Simulation summary

InAu₆Ba₂Ge in C2/m, #12
functional: r2SCAN
N(E_F) including spin-orbit coupling: 0.35 per eV per atom

K4PaPu3S8 in R-3m
functional: r²SCAN+rVV10
N(E_F) including spin-orbit coupling: 0.66 per eV per atom

BiRu₂Y₅ in I4/mcm, #140
functional: r2SCAN
N(E_F) including spin-orbit coupling: 0.88 per eV per atom

Pt₂YGe₃ in C2/m, #12
functional: r2SCAN
N(E_F) including spin-orbit coupling: 0.26 per eV per atom

PdAu6Zn8 in R-3
functional: r2SCAN
N(E_F) including spin-orbit coupling: 0.32 per eV per atom

Sr2NiPd3Sb4 in P-4m2
functional: r2SCAN
N(E_F) including spin-orbit coupling: 0.46 per eV per atom

Pt₇Ni₄Ti in P-1, #2
functional: r2SCAN
N(E_F) including spin-orbit coupling: 0.94 per eV per atom
spin-orbit-corrected cohesive energy E_coh: 5.21 eV atom⁻¹

Sr4In3Sn in Pmm2
functional: r2SCAN
N(E_F) including spin-orbit coupling: 0.33 per eV per atom

AlCuTa in Amm2, #38
functional: r2SCAN
N(E_F) including spin-orbit coupling: 0.40 per eV per atom
spin-orbit-corrected cohesive energy E_coh: 5.30 eV atom⁻¹

Ga₄Ir₂RuCa in R-3m, #166
functional: r2SCAN
N(E_F) including spin-orbit coupling: 0.38 per eV per atom

AgPdSb₄ in P2₁/c, #14
functional: r2SCAN
N(E_F) including spin-orbit coupling: 0.50 per eV per atom

IrRh₃Th₂Si₄ in P-4m2, #115
functional: r2SCAN
N(E_F) including spin-orbit coupling: 0.54 per eV per atom